PbBaSe₂ [P6₃/mmc] by HSE12+SOC → theoretical E_gap 1.8 eV
MgGdPtGe2 [I-4m2] by hybrid DFT (HSE06) → mean density of states in a window of roughly ±0.2 eV centred on EF 0.175 states/eV per atom, spin polarisation in the vicinity of the Fermi level -11.11 %, G_Hill 59.14 GPa, VRH Young's modulus 149.4 GPa, elastic tensor component C11 168.5 GPa, elastic tensor component C12 63.93 GPa
Ru₂Zr₂Ca [I4/mmm] by r²SCAN+rVV10 → mean density of states in a window of roughly ±0.2 eV centred on EF 0.583 states/eV per atom
Cd₄MgTe₃S₂ [Cm] by hybrid DFT (HSE06) → theoretical E_gap 1.6 eV
PdRh₂Nb [P4/mmm] by PET-OMAD-S (machine-learned potential) → mean atomic volume 14 Å3/atom
MAX-phase niobium gallium carbide by DFT (PBEsol) → mean density of states in a window of roughly ±0.2 eV centred on EF 0.428 states/eV per atom
CuIrRuTa [Pmmm] by hybrid DFT (HSE06) (remark: doubtful: it includes the strain energy of another functional's geometry) → formation energy from the elements -0.3 eV atom⁻¹
Sc2GaAl2N5 [R3m] by DFT (PBEsol) → mean atomic volume 10 Å3/atom
Zr₂Na₂RbCsO₆ [Amm2] by DFT (r2SCAN) → density 4.366 g cm⁻³, mean nearest-neighbor separation 2.227 Å, unit-cell parameter a 5.903 Å, b 6.088 Å, cell length c 11.49 Å, Zr–neighbour distance averaged over the 5 closest atoms 2.059 Å
Rb₃Cs₃Cl₂Br₄ [C2] by MACE-MPA-0 (machine-learned potential) → vt (polycrystal) 1.342 km/s, θD^el 126.1 K
IrIn2 [I4/mcm] by DFT (r2SCAN) → unscreened plasma energy averaged over polarisation directions 6.515 eV, intraband plasma frequency ωp (E ∥ ab) 7.042 eV, c-axis Drude plasma frequency 5.308 eV, ρ × λ (directional average) 9.857 10⁻¹⁶ Ω m², ab-plane ρ × λ 8.585 10⁻¹⁶ Ω m², c-axis resistivity scaling figure of merit (ρ0λ) 14.01 10⁻¹⁶ Ω m²
Mn5Os [Cmmm] by DFT (r2SCAN) (remark: doubtful: it relaxed to a cell whose proportions differ from the given one's by over 8%; without LO-TO splitting) → highest phonon wavenumber at q = 0 (without LO–TO splitting) 278 cm^-1
PtTa [Pmma] by DFT (PBEsol) → mean density of states in a window of roughly ±0.2 eV centred on EF 0.804 states/eV per atom, mean Fermi speed 3.948 10⁵ m/s
Hg₄SSe₂Te [C2/m], constrained to the Sn₄SSe₂Te lattice by DFT (r2SCAN) → minimum optical phonon frequency ω_min at the Γ point (imaginary modes negative) -116.9 cm^-1
Al₃NiCoRu [P4mm] by DFT (r2SCAN) (remark: doubtful) → c-axis Drude plasma frequency 3.503 eV
rubidium tellurite [P321], biaxially strained by +0.75% in the (0001) plane by hybrid DFT (HSE06) → strain perpendicular to the (0001) plane -0.442 %
LiIr [P-6m2] by OFR2 → formation energy from the elements -0.2 eV atom⁻¹
AuRb₂I [R3m] by sX-LDA → theoretical direct band gap 2.905 eV
Ta5Ru [C2/m] by DFT (PBEsol) → minimum optical phonon frequency ω_min at the Γ point (imaginary modes negative) 119.7 cm^-1
Al₃Pd₂Ba [P6/mmm], constrained to the BaCu₂Al₃ lattice by hybrid DFT (HSE06) → mean density of states in a window of roughly ±0.2 eV centred on EF 0.544 states/eV per atom
SnSiGe₂ [P3m1], uniaxially strained by +1.5% along [11̄00] by PET-OMat-S (machine-learned potential) (remark: without LO-TO splitting) → highest phonon wavenumber at q = 0 (without LO–TO splitting) 370 cm^-1
AlGa₄LuP₆ [P3m1] by DFT (PBEsol) → hole effective mass (harmonic mean over directions) 0.318 m₀
In₃AlLa₂Te₆ [Cm] by vdW-DF3-opt1 (remark: doubtful: it includes the strain energy of another functional's geometry) → formation energy from the elements -0.7 eV atom⁻¹
MnNb₅ [Cmmm] by hybrid DFT (HSE06) → minimum optical phonon frequency ω_min at the Γ point (imaginary modes negative) 122.8 cm^-1
SrAg2GaSn [Imm2] by hybrid DFT (HSE06) → minimum optical phonon frequency ω_min at the Γ point (imaginary modes negative) 55.35 cm^-1
SrMg4Sc [F-43m], +2.4% uniaxial strain along [110], other dimensions held by AM05 → mean density of states in a window of roughly ±0.2 eV centred on EF 0.909 states/eV per atom, energy difference ΔE with respect to the unstrained lattice 2.967 meV atom⁻¹, longitudinal stress in uniaxial tension (+) or compression (−) 1.477 GPa
LuTaO4 [P2/c], +2.4% uniaxial strain along [010] by hybrid DFT (HSE06) (remark: doubtful: the k-points may have missed a band edge, or a crossing of bands) → theoretical E_gap 6.1 eV
AlBaSb₂O₈ [P3̄m1] by DFT (r2SCAN) (remark: without LO-TO splitting) → highest phonon wavenumber at q = 0 (without LO–TO splitting) 877 cm^-1
PbHgSTe [Pmm2] by DFT (r2SCAN) → mean atomic volume 36 Å3/atom
RuZrHf₂N₄ [P6̄m2] by hybrid DFT (HSE06) → theoretical E_gap 0.0 eV
HfAl₂SrO₆ [R3] by DFT (PBEsol) (remark: doubtful) → hole effective mass (harmonic mean over directions) 1.679 m₀
Mo₂TaZrGe₂ [P4mm] by hybrid DFT (HSE06) (remark: doubtful: the cell is unstable against strain in DFT) → elastic tensor component C11 208.7 GPa, elastic tensor component C12 256.9 GPa, elastic tensor component C13 123.7 GPa, elastic tensor component C33 390.0 GPa, elastic tensor component C44 84.73 GPa